Calculated properties

Q: What does DFT-r2SCAN give for SrMg3Ag (P21/m)?
A: The mean Bader basin volume (Sr) is 21.9 Å³, the mean Bader basin volume (Mg) is 21.0 Å³ and the mean Bader basin volume (Ag) is 45.7 Å³.

Q: What does r²SCAN+SOC give for TiFePtAl (F-43m)?
A: The magnetic anisotropy constant is -3.27 MJ/m³ and the magnetic anisotropy energy is -1.1 meV per magnetic atom.

Q: What does GW (G₀W₀@r²SCAN) give for paradamite (Zn2(AsO4)(OH))?
A: The calculated band gap is 5.43 eV.

Q: What does r²SCAN+SOC give for Rb5Se3 (I4/m)?
A: The valence spin splitting is 0.00 meV, the valence spin splitting coefficient α is 0.00 eV Å, the conduction spin splitting is 0.00 meV and the conduction spin splitting coefficient α is 0.00 eV Å.